Co₃FeCa₂Si₂P₂ in C2, under biaxial strain of -1.2% in the (001) plane; PET-MAD-S 1.6 (machine-learned potential); strain energy Es: 3.526 meV per atom; average in-plane stress (tensile positive): -3.390 GPa
Cr₂Zr in Fd3̄m, in the unit cell of TaCr₂; DFT-r2SCAN; calculated electronic band gap: 0.00 eV
ZnSiPAs in I2₁2₁2₁; DFT-r2SCAN; calculated min. direct gap: 1.490 eV
Cd₅S₃Se₂ in I4̄m2; DFT (LDA) (remark: without LO-TO splitting); highest-frequency Γ mode without LO–TO splitting: 304 cm^-1
Fe₂BaO₆ in P3̄1m; WC (remark: not the ground state); maximum site-projected spin moment: 2.182 μB
ZnCu₂Au in I4/mmm; optB88-vdW; mean atomic volume: 14.1 Å³/atom
AuPt₅ in Cmmm; DFT-r2SCAN; DOS near EF (about ±0.2 eV): 1.287 states/eV per atom
CuRb₅O₂Te in P4/mmm; WC (remark: doubtful); hole effective mass (harmonic mean over directions): 2.733 m_e
CdCu₂GeSeSTe₂ in Cm; MACE-MPA-0 (machine-learned potential); mean atomic volume: 25.8 Å³/atom
Zr2MgIn in Cmmm; DFT (LDA); DOS near EF (about ±0.2 eV): 0.766 states/eV per atom; average vF: 3.485 10⁵ m/s
GaPdLaCa in F4̄3m; DFT-PBEsol; C44: 27.04 GPa; Poisson's ratio (Hill): 0.362; longitudinal acoustic velocity (polycrystalline average): 3.707 km s⁻¹; transverse elastic wave velocity in the polycrystal: 1.724 km s⁻¹; elastic Debye temperature θD: 201.8 K
Zn₂Au₂LaB in P4/mmm; LAK; E_form: -0.17 eV/atom
Na₆OSe₂ in P3̄m1, in the unit cell of Na₆OTe₂; DSH; calculated electronic band gap: 2.92 eV
Pd₂VAl in P4/mmm; mBEEF; E_form: -0.64 eV/atom
tetragonal BaPbO3 in I4/mcm; DFT-PBEsol (remark: without LO-TO splitting); highest-frequency Γ mode without LO–TO splitting: 598 cm^-1
Ag₂Li₄La in I4/mmm; HSEsol+SOC; calculated electronic band gap: 0.00 eV
Zn₃BeSe₄ in Pm, under biaxial strain of +0.8% in the (010) plane; r2SCAN0; calculated electronic band gap: 3.83 eV
L12 Ni₃Mn; HSE12s; calculated electronic band gap: 0.00 eV; vs lab value: band gap = 0 eV (ordered fcc, metallic, no gap)
KB₂BiO₆ in R3̄; DFT-r2SCAN; electron band mass: 1.06 m_e
Mg3GaN in Pm-3m; HISS; B0: 82 GPa
PdCoAs in F4̄3m, in the unit cell of RuPdAs; PBEsol+DMFT; largest persistent d-electron local moment in the paramagnet: 0.463 μB; maximum short-time (τ = 0) d-shell moment: 1.537 μB; ratio of the quasiparticle effective mass to the band mass: 1.676
Cd₃Mg₂S₅ in R3m, under biaxial strain of +1.5% in the (0001) plane; DFT-r2SCAN; calculated min. direct gap: 2.137 eV
Sn₂Ba in P6₃/mmc; DFT-r2SCAN (remark: doubtful); basal-plane resistivity due to electron-phonon scattering at room temperature: 82.73 μΩ·cm; e-ph resistivity at room temperature (I ∥ c): 103.2 μΩ·cm; electron-phonon mass enhancement parameter λ: 0.243; electron mean free path at room temperature: 10.47 nm
LiMgPdSn-type CoFeVSi; DFT-PBEsol (remark: without LO-TO splitting); highest-frequency Γ mode without LO–TO splitting: 345 cm^-1
CuZn₂CoMg₂ in C2/m; DFT-HSE06; longitudinal acoustic velocity (polycrystalline average): 5.218 km s⁻¹; transverse elastic wave velocity in the polycrystal: 2.861 km s⁻¹; elastic Debye temperature θD: 387.2 K
AuSr₂As in Fm3̄m; DFT-r2SCAN; frequency of the lowest Γ-point optical mode (negative values denote imaginary frequencies): 63.96 cm^-1; Tr(κL)/3 at room temperature: 1.356 W/m·K; orientation-averaged phonon thermal conductivity at room temperature for isotopically pure material: 1.357 W/m·K
Al2ScSn in P4/mmm, on the lattice of Mg2ScSn; DFT-r2SCAN; calculated electronic band gap: 0.00 eV
Cu₃Ba₂P in Pmm2; DFT-r2SCAN; electron-phonon mass enhancement parameter λ: 0.335; electron mean free path at room temperature: 6.536 nm
BaMgBiF in P4/nmm, -2% biaxial strain in the (001) plane; r2SCAN+D3(BJ); mean atomic volume: 26.0 Å³/atom
SbAsP₆ in R3; SevenNet-0 (machine-learned potential) (remark: doubtful: it relaxed to a cell whose proportions differ from the given one's by over 8%); C11: 19.63 GPa; C12: 14.57 GPa; C13: 8.60 GPa; C33: 27.51 GPa; C44: 9.70 GPa; maximum zone-centre phonon frequency ω_max of the modelled cell: 361.7 cm^-1
ScY₇O₄ in C2; DFT (LDA); DOS near EF (about ±0.4 eV): 0.708 states/eV per atom
In3GaSe3S in Cm, at 4 GPa; PET-MAD-S 1.6+D3(BJ) (machine-learned potential) (remark: without LO-TO splitting); highest-frequency Γ mode without LO–TO splitting: 313 cm^-1